formula  symmetry  system  functional  lattice constant a [Å]  lattice constant c [Å]  mean distance from the doped site to its 3 nearest neighbours [Å]  change in volume per atom [%]
trigonal HfZrS2Se2  P3m1  iodine-for-selenium substitution (site 4 of 4), 1 in 16  r²SCAN+D3(BJ)  3.711  24.31  2.960  0.746